Simulation summary

r2SCAN predicts that OsIrAl2 (Fm-3m) has a phonon-limited resistivity at 300 K along the most conductive direction (r2SCAN) of 4.86 micro-ohm cm.
r2SCAN predicts that Ir$_{2}$LuSc (Fm$\bar{3}$m, no. 225) has a phonon-limited resistivity at 300 K along the most conductive direction (r2SCAN) of 3.54 micro-ohm cm, a resistivity ratio of the least conductive to the most conductive direction at the r2SCAN level of 1, a phonon-limited resistivity at 77 K from the Ziman formula (r2SCAN) of 0.63 micro-ohm cm, a temperature coefficient of the phonon-limited resistivity at 300 K in r2SCAN of 0.358 % per K, a r2SCAN Drude scattering time τ at 300 K of 92.1 fs and a plasma energy ħω_p (r2SCAN) of 3.87 eV.
r2SCAN predicts that Cu$_{4}$LiPd (P4/mmm, no. 123) has a phonon-limited resistivity at 300 K along the most conductive direction (r2SCAN) of 3.92 micro-ohm cm.
r2SCAN predicts that MgRh4Al3 (P4/mmm) has a phonon-limited resistivity at 300 K along the most conductive direction (r2SCAN) of 2.70 micro-ohm cm, a resistivity ratio of the least conductive to the most conductive direction at the r2SCAN level of 1.05, a phonon-limited resistivity at 77 K from the Ziman formula (r2SCAN) of 0.30 micro-ohm cm, a temperature coefficient of the phonon-limited resistivity at 300 K in r2SCAN of 0.397 % per K, a r2SCAN Drude scattering time τ at 300 K of 72.0 fs and a plasma energy ħω_p (r2SCAN) of 4.98 eV.